We ran HISS on a Ga dangling bond (backed by two As and one O) with an added S near the Al2O3/cation-terminated In0.5Ga0.5As(001) interface (0.4 Å below interface 1 on the In0.5Ga0.5As side, top Al2O3/cation-terminated In0.5Ga0.5As(001) interface) (remark: one site in one model; shallow levels aren't counted; a lower structure may be missing; the passivant also bonds to other atoms) and found that its lowest-energy charge state with the Fermi level at the In0.5Ga0.5As valence band edge is 1 e and its q(E_F = E_CBM), In0.5Ga0.5As is -1 e.